Computed values

| Compound | Symmetry | Case | Method | Remark | Result |
|---|---|---|---|---|---|
| H3O⁺-mediated Si–O bond hydrolysis in Si(CH3)2(OH)–OSi(OH)3 (low-k SiCOH cluster model) in aqueous solution | - | plus 3 explicit H2O, etchant conc. 1 M, proceeding associatively | r2SCAN-D4/SMD//B3LYP-D4 | this method missed its lab check; in ωB97M-V/SMD it lies below a neighboring minimum, so is no barrier from that side; probably too high, as the hydronium must stay beside the bond | Gibbs energy of the first transition state relative to the separated reactants (Si-O forms and H transfer, 25 °C) 82.9 kJ/mol |
| ZrSiO4 glass | - | reaction Si-O + H2O → Si-OH + H-O of one molecule with one Si-O bond, one reaction site chosen for a low transition state: 1.64 Å bond, attacked Si 4-fold coordinated by O, leaving O linked to 1 Si and 2 Zr, making angles of 100° and 137° with the bond | r2SCAN+rVV10 | this method missed its lab check on reaction energies; a learned potential made the glass; other bonds change too; the search is unsure in glasses with a metal; the attacked bond doesn't fully break | reaction energy (from the free gas and the empty glass, negative if favourable) -0.55 eV |
| reaction SnH2I(g) + e⁻ → SnHI(g) + H⁻(g) | - | - | B2GP-PLYP-D3(BJ)//ωB97X-D3(BJ) | not checked against measurements | thermochemical threshold energy at 0 K 0.98 eV |
| AlP | F-43m, no. 216 | substitutional Mg on the Al site at the (111) intrinsic stacking fault, charge state -1 | PBEsol on rescaled r2SCAN geometries (VASP) | not checked against measurements; uncertain by about 0.005 eV from the potential step across the fault | segregation energy (on the site nearest the fault plane, negative if bound, from the side of the polar fault on which the guest's energy is lower) -0.008 eV; segregation energy (on the lowest site near the fault, negative if bound, from the side of the polar fault on which the guest's energy is lower) -0.018 eV |
| amorphous indium gallium zinc oxide with an atomic ratio of In:Ga:Zn = 10:1:1 | - | In atom (bonded to 5 O; 3.37 Å from the defect) at an O vacancy (charge +2; the missing O was bonded to 4 In; nearest metals In at 2.3 Å, In at 2.4 Å, In at 2.4 Å, In at 2.8 Å and In at 3.4 Å) | LAK on r2SCAN geometries | such values missed their lab check, which had only other elements; a learned potential made the glass; the sign means little, as η is near 1 | quadrupole coupling C_Q of ¹¹⁵In 150 MHz |
| substitutional N on the O site in amorphous In-Zn-O (In:Zn = 2:1) | - | at an O site with original In–O bond lengths of 2.09, 2.09 and 2.12 Å | HSE06 (relaxed in HSE06) | a learned potential made the glass; not checked against measurements, and a related check on crystals missed; one site in one model; includes a lasting rearrangement of the glass | effective correlation energy U -0.30 eV |
| β-Ga2O3:Br (C2/m) with [Br] = 1.6×10²¹ cm⁻³ (2.78% of the O sites) | - | periodic array of neutral dopants, site beside 3 Ga (1 of them tetrahedral), at the undoped r2SCAN lattice, no spin-orbit coupling | HSE06 on r2SCAN geometries | not checked against measurements; forms that distort the whole host were lower | shift on doping of the lowest level into which the valence band edge splits -0.226 eV; spectral weight of the lowest level into which the valence band edge splits 28 %; shift on doping of the second-lowest level into which the valence band edge splits 0.017 eV; spectral weight of the second-lowest level into which the valence band edge splits 9 %; shift on doping of the third-lowest level into which the valence band edge splits 0.192 eV; spectral weight of the third-lowest level into which the valence band edge splits 54 % |
| addition of NH2OH to [Cd(NH2OH)(H2O)5]²⁺ to form [Cd(NH2OH)2(H2O)5]²⁺ in aqueous solution | - | ligand, in any protonation state: hydroxylamine | r2SCAN-D4/SMD//B3LYP-D4 with 12 explicit outer waters | the same calculation in ωB97M-V/SMD missed its lab check; the method's mean absolute error on like measurements is 1.9 log units | log10 of the binding constant at 25 °C 0.4 |
| gaseous ZnH(vinyl) | - | name: hydrido(vinyl)zinc | ωB97M-V//ωB97X-D3(BJ) | - | change in the cation's energy on relaxing from the neutral's geometry -0.73 eV |
| amorphous Si3N4 with 4.3 NH2 and 4.3 NH per nm² | - | reaction N-H* + HfCl4 → N-HfCl3* + HCl at a full inhibitor layer of benzenethiol (bound by PhSH + NH2* → C6H5S* + NH3; 3.4 per nm²), 1.16 nm² cell | ωB97M-V//r2SCAN+rVV10 | not checked against measurements; its edge-sharing tetrahedra may be unusually reactive; one patch of a glass that a learned potential made; the slab has a lower form | transition-state energy (relative to the separated reactants) 1.29 eV; activation barrier (from the adsorbed state) 1.84 eV; shift of the transition-state energy by the inhibitor (inhibited less uninhibited surface, each at its best site) 2.62 eV; reaction energy (from the separated reactants to the adsorbed products) 1.20 eV; reaction energy (from the separated reactants to the separated products) 1.40 eV |
| freestanding MgO thin film with (110) surfaces and 16 cation layers derived from the Fm-3m rocksalt structure | - | clean surface | r2SCAN+rVV10 | not checked against measurements | mean bond length in cation layer 7 (counted from the surface, mean of both faces) 2.094 Å; mean bond length in cation layer 8 (counted from the surface, mean of both faces) 2.094 Å |
| gas-phase dissociative ionization e⁻ + TaCl4(OEt) → TaCl4⁺ + OEt + 2 e⁻ | - | - | ωB97M-V//ωB97X-D3(BJ) | not checked against measurements; a structure keeps a stray imaginary mode | thermochemical threshold energy at 0 K 11.23 eV |
| short-circuited SrVO3/BaTiO3/SrVO3 (001) capacitor with a tetragonal P4mm film and VO2-terminated electrodes | - | BaO-terminated film of 17 cation planes, cubic perovskite SrVO3 electrodes coherently strained to the film, sharp interfaces, monodomain | spin-polarized r2SCAN+rVV10 on geometries relaxed without spin | the same calculation in r2SCAN+rVV10 missed its lab check; carriers spilled into the film in r2SCAN+rVV10, so barriers and fields reflect a pinned band edge, not the interface; includes any change in the interface's bonding | change in the electron barrier on polarization switching (pointing away from the electrode minus toward it) 0.75 eV |
| Al | Fm-3m, no. 225 | unsupported (100) film with a thickness of 1.79 nm, made, 9-layer slab | r²SCAN | this method missed its lab check on elements' work functions | work function 4.33 eV |
| low-density a-InGaZnO4 model with ρ = 4.75 g·cm⁻³ | - | H atom (neighbours In at 1.78 Å (which has 4 O), Zn at 1.81 Å (3 O); nearest O at 2.40 and 2.72 Å) at an O vacancy holding one H (charge +1; as H on metal; the missing O was bonded to 1 In, 1 Ga and 1 Zn; nearest metals Zn at 1.8 Å, Ga at 2.2 Å, In at 2.2 Å, Ga at 3.2 Å and Zn at 3.7 Å) | HSE06 on r2SCAN geometries | such values missed their lab check, which had only other elements; a learned potential made the glass | quadrupole coupling C_Q of ²H 0.048 MHz; field-gradient asymmetry η 0.70 |
| Mo3Si | Pm-3n, no. 223 | (110) face, outer planes as cut: Si2/Mo2/Mo2/Mo2 at depths of 0.0/0.9/1.7/2.6 Å | optB88-vdW//rev-vdW-DF2 | not checked against measurements | surface energy (at mid-range chemical potentials) 2.1 J/m² |
| (CH3)3CN adlayer on the Si-terminated NbSi2 (10-12) facet | - | cell cross-section 1.53 nm^2 | RPBE//rev-vdW-DF2 | not checked against measurements; the surface itself rearranges; may be far too high, as forms that rebuild the surface were set aside | mean formation energy per adsorbate (4.6 per nm², against CH4(g), NH3(g) and H2(g)) 5.02 eV |
| monoclinic ZrO2 | - | pair made of a substitutional fluorine impurity at the oxygen site and an oxygen monovacancy (F_O–V_O), -1 charge state, on two oxygen sites, the first with 4 zirconium neighbors at 2.15–2.27 Å, the second with 3 at 2.05–2.16 Å | r²SCAN | - | Bader charge of Zr (one atom 3.0 Å from the defect's centre) 2.66 e; Bader charge of O (one atom 3.0 Å from the defect's centre) -1.30 e; Bader charge of O (one atom 3.2 Å from the defect's centre) -1.37 e; Bader charge of O (one atom 3.3 Å from the defect's centre) -1.31 e; Bader charge of Zr (one atom 3.5 Å from the defect's centre) 2.65 e; Bader charge of Zr (one atom 3.7 Å from the defect's centre) 2.33 e |
| gas-phase dissociation MoCl2(OMe)⁺ → MoCl(OMe)⁺ + Cl | - | - | ωB97M-V//ωB97X-D3(BJ) | not checked against measurements | dissociation energy at 0 K 3.61 eV |
| monoclinic HfO2 | P21/c, no. 14 | substitutional nitrogen impurity at the oxygen site (N_O), 3-fold Hf-coordinated O site, mean distance 2.08 Å, total magnetic moment 0 μB for q = +3 and 1 μB for q = +2, metastable configuration for q = +2 | DD-r2SCAN | one charge is never the lowest (negative U) | transition level above valence band (+3/+2) 1.68 eV; transition level below conduction band (+3/+2) 4.90 eV |
| Zr3Cu2Zn | Fd-3m, no. 227 | r2SCAN-optimized geometry | r²SCAN | - | product ρλ of resistivity and mean free path (constant mean free path) 18.4 ×10⁻¹⁶ Ω m² |
| Cu_4 cluster on Si(100)-(2×1) with H on both dimer atoms, one apiece | - | most stable cluster geometry obtained, surface reaction not included | GGA-PBEsol | the same calculation in r2SCAN+rVV10 missed its lab check; rests on an intact structure that is metastable against reacting with the surface; the flat form isn't level | energy per atom relative to the bulk metal 1.15 eV; binding energy per atom against free atoms (positive if bound) 2.92 eV; energy to split into adsorbed clusters of 2 and 2 atoms 0.97 eV |
| monoclinic ZrO2, space group P21/c, doped with magnesium (3.12% of cation sites) and containing 1.56% compensating oxygen vacancies | - | polar-phase (111) in-plane lattice, ε∥ = +2%, this phase in its lowest-energy epitaxial orientation, single quasirandom Zr31MgO63 supercell | HSE06 on r2SCAN+rVV10 geometries | not checked against measurements | highest filled level relative to the polar Pca21 film's (aligned at the anions) -0.18 eV; lowest empty level relative to the polar Pca21 film's (aligned at the anions) -0.17 eV |
| gas-phase CO⁺ formation via e⁻ + Pt(CO)2 → Pt(CO) + CO⁺ + 2e⁻ | - | - | PBE0-D3(BJ)//ωB97X-D3(BJ) | not checked against measurements | thermochemical threshold energy at 0 K 16.17 eV |